Simulation summary

GeSe2 (amorphous), one N2 molecule by r2SCAN on r2SCAN+rVV10 geometries (remark: not checked against measurements; a learned potential made the glass; in some cells the top is approximate, as no saddle converged) → barrier to permeation (highest point of the easiest path through the glass, relative to the free gas, median over 5 cells) 0.86 eV
TiO2 (amorphous), one N2 molecule, bottleneck of one cell, d(center–nearest atom) = 1.57 Å in the unperturbed host, guest–host d_min = 2.17 Å for N···O by PBE0-D3(BJ) on r2SCAN+rVV10 geometries (remark: not checked against measurements; a learned potential made the glass; bonds of the glass change; the gas only turns or shifts at the saddle; the barrier is only a lower bound for its path; a lower path may be missing) → barrier to permeation (highest point of the easiest path through the glass, relative to the free gas) 4.56 eV, barrier to diffusion (highest point of the easiest path through the glass, relative to the lowest site) 3.78 eV